[hybrid DFT (HSE06)] Al1 Ca1 In1 Se4 (I-4, #82), +2% equibiaxial strain in (100), other strain components zero: calculated band gap = 3.13 eV
[SevenNet-l3i5 (machine-learned potential)] Se2 Zr1 (R-3m, #166) (remark: doubtful: it includes the strain energy of another functional's geometry): energy of formation = -1.32 eV per atom